{"compound": "Nb2MoCu", "space_group": "P4/mmm", "method": "MACE-MPA-0 (machine-learned potential)", "formation energy [eV atom⁻¹]": 0.01}
{"compound": "Cs2TlVSe4", "space_group": "I-42m", "method": "PBEsol+DMFT", "largest screened d-shell local moment in the paramagnetic phase [Bohr magnetons]": 0.055, "largest unscreened (instantaneous) d-shell local moment [Bohr magnetons]": 1.748}
{"compound": "BaAgAuTe2", "space_group": "Cmme", "method": "HSE", "formation energy [eV atom⁻¹]": -0.85}
{"compound": "CaSc3N", "space_group": "Pm-3m", "method": "HSE", "DOS within ~0.2 eV of EF [states/eV per atom]": 1.089, "c11 [GPa]": 53.26, "c12 [GPa]": 84.61, "c44 [GPa]": 52.97}
{"compound": "RbScGeCl6", "space_group": "P312", "system": "-2.25% biaxial strain in the (10-10) plane", "method": "GGA-PBEsol", "remark": "without LO-TO splitting", "ω_max(Γ) [cm-1]": 307}
{"compound": "Ti5WC3", "space_group": "P3m1", "method": "HSE", "volume per atom [Å3/atom]": 12.8}
{"compound": "KMnS2", "space_group": "I-4m2", "method": "PBEsol+SOC", "remark": "not the ground state", "calculated bandgap [eV]": 0.00}
{"compound": "Ti2Zn2InGa", "space_group": "P-6m2", "method": "GGA-PBEsol", "volume per atom [Å3/atom]": 16.0}
{"compound": "AgAl3As2Te2", "space_group": "P-4m2", "system": "+1.6% biaxial strain in the (100) plane, other dimensions held", "method": "GGA-PBEsol", "remark": "doubtful", "εs": 11.8}
{"compound": "Ta5Mo", "space_group": "P-3m1", "method": "HSE", "K0 [GPa]": 214}
{"compound": "Ti2WAl", "space_group": "P4/mmm", "method": "HSE", "volume per atom [Å3/atom]": 16.0}
{"compound": "ordered HgGe0.5Si0.5As2", "space_group": "I-4", "method": "MACE-MPA-0 (machine-learned potential)", "formation energy [eV atom⁻¹]": 0.05}
{"compound": "Mg6RuIn2", "space_group": "P-62m", "method": "MACE-MPA-0 (machine-learned potential)", "volume per atom [Å3/atom]": 21.2}
{"compound": "RbTaSe2", "space_group": "P-6m2", "method": "GGA-PBEsol", "c13 [GPa]": 35.11, "c33 [GPa]": 122.9, "c44 [GPa]": 36.87, "Poisson's ratio (Hill)": 0.253, "polycrystalline longitudinal elastic wave velocity vl [km s⁻¹]": 3.905, "polycrystalline shear wave velocity [km s⁻¹]": 2.245}
{"compound": "KAlSe2", "space_group": "C2", "method": "GGA-PBEsol", "a [angstrom]": 12.37, "b [angstrom]": 7.303, "lattice parameter c [angstrom]": 6.090, "density ρ [g/cm3]": 2.775, "mean NN distance [angstrom]": 2.603, "conventional-cell β [degrees]": 102.9}
{"compound": "TaNbSiC3", "space_group": "P3m1", "system": "on the lattice of TaCrSiC3", "method": "DFT-LDA", "DOS within ~0.2 eV of EF [states/eV per atom]": 0.435}